## mercury zinc sulfide HgZnS<sub>2</sub> (Cm)
PBE results
G<sub>VRH</sub>: 22.63 GPa
E<sub>Hill</sub>: 60.18 GPa
Poisson's ratio from the Hill-averaged bulk and shear moduli: 0.330

## aluminum indium phosphide AlIn<sub>5</sub>P<sub>6</sub> (P31m)
PET-OMAD-S (machine-learned potential) results
G<sub>VRH</sub>: 31.08 GPa
E<sub>Hill</sub>: 80.76 GPa
highest zone-center phonon frequency of the computed cell: 403.7 cm-1
energy of mixing ΔE<sub>mix</sub> (reference states: InP and AlP, both in space group P63mc): 2.469 meV per atom

## Bi<sub>2</sub>TeSe (P3m1)
PBE+D3(BJ) results
G<sub>VRH</sub>: 24.61 GPa
E<sub>Hill</sub>: 61.75 GPa
stiffness matrix element C11: 82.18 GPa
stiffness matrix element C12: 22.63 GPa
stiffness matrix element C13: 30.29 GPa

## In<sub>2</sub>TeS (Pmn2<sub>1</sub>)
SevenNet-0 (machine-learned potential) results
G<sub>VRH</sub>: 11.23 GPa
E<sub>Hill</sub>: 29.80 GPa
Poisson's ratio from the Hill-averaged bulk and shear moduli: 0.327
longitudinal sound speed in the polycrystalline material: 2.786 km s⁻¹
transverse wave speed c<sub>T</sub> in a polycrystalline solid: 1.411 km s⁻¹
Debye temperature (elastic): 153.9 K

## indium gallium antimonide InGa<sub>3</sub>Sb<sub>4</sub> (P-43m)
MACE-MPA-0 (machine-learned potential) results
G<sub>VRH</sub>: 23.05 GPa
E<sub>Hill</sub>: 59.47 GPa
highest zone-center phonon frequency of the computed cell: 195.7 cm-1
energy of mixing ΔE<sub>mix</sub> (reference states: InSb and GaSb, both in space group F-43m): 7.07 meV per atom
Poisson's ratio from the Hill-averaged bulk and shear moduli: 0.290
H<sub>V</sub> (empirical estimate): 3.480 GPa

## Cs<sub>2</sub>PbSnI<sub>4</sub>Br<sub>2</sub> (Pmmm)
SevenNet-l3i5 (machine-learned potential) results
G<sub>VRH</sub>: 6.75 GPa
E<sub>Hill</sub>: 18.00 GPa
highest zone-center phonon frequency of the computed cell: 112.9 cm-1

## titanium palladium silicide Ti<sub>2</sub>Pd<sub>3</sub>Si<sub>2</sub> (R3m)
PET-OMat-S (machine-learned potential) results
G<sub>VRH</sub>: 21.58 GPa
E<sub>Hill</sub>: 61.03 GPa
stiffness matrix element C11: 204.2 GPa
stiffness matrix element C12: 152.5 GPa
stiffness matrix element C13: 95.81 GPa
stiffness matrix element C33: 104.1 GPa

## Sn<sub>2</sub>Ge<sub>2</sub>Te<sub>3</sub>Se (Cm)
MACE-MPA-0 (machine-learned potential) results
G<sub>VRH</sub>: 12.77 GPa
E<sub>Hill</sub>: 32.97 GPa
highest zone-center phonon frequency of the computed cell: 159.0 cm-1
Poisson's ratio from the Hill-averaged bulk and shear moduli: 0.291
longitudinal sound speed in the polycrystalline material: 2.708 km s⁻¹
transverse wave speed c<sub>T</sub> in a polycrystalline solid: 1.470 km s⁻¹

## indium scandium aluminum oxide In<sub>2</sub>ScAlO<sub>6</sub> (R3)
PBEsol results
G<sub>VRH</sub>: 85.88 GPa
E<sub>Hill</sub>: 222.5 GPa
stiffness matrix element C11: 330.7 GPa
stiffness matrix element C12: 153.2 GPa
stiffness matrix element C13: 110.9 GPa
stiffness matrix element C33: 247.7 GPa

## SiGeN<sub>2</sub>O (P2<sub>1</sub>)
r²SCAN results
G<sub>VRH</sub>: 81.69 GPa
E<sub>Hill</sub>: 193.9 GPa
energy of mixing ΔE<sub>mix</sub> (reference states: Si<sub>2</sub>N<sub>2</sub>O and Ge<sub>2</sub>N<sub>2</sub>O, both in space group Cmc21): 2.644 meV per atom

## indium aluminum gallium phosphide In<sub>6</sub>AlGaP<sub>8</sub> (P1)
PET-MAD-S 1.6 (machine-learned potential) results
G<sub>VRH</sub>: 34.11 GPa
E<sub>Hill</sub>: 87.62 GPa
highest zone-center phonon frequency of the computed cell: 392.3 cm-1
energy of mixing ΔE<sub>mix</sub> (reference states: In<sub>3</sub>GaP<sub>4</sub> and In<sub>3</sub>AlP<sub>4</sub>, both in space group Cm): 0.130 meV per atom
Poisson's ratio from the Hill-averaged bulk and shear moduli: 0.284
H<sub>V</sub> (empirical estimate): 5.150 GPa

## zinc aluminum chromium sulfide Zn<sub>2</sub>Al<sub>3</sub>CrS<sub>8</sub> (R-3m)
PET-OMat-S (machine-learned potential) results
G<sub>VRH</sub>: 41.73 GPa
E<sub>Hill</sub>: 107.8 GPa
highest zone-center phonon frequency of the computed cell: 421.5 cm-1
energy of mixing ΔE<sub>mix</sub> (reference states: ZnCr<sub>2</sub>S<sub>4</sub> and ZnAl<sub>2</sub>S<sub>4</sub>, both in space group I41/amd): -1.828 meV per atom
Poisson's ratio from the Hill-averaged bulk and shear moduli: 0.291
longitudinal sound speed in the polycrystalline material: 6.470 km s⁻¹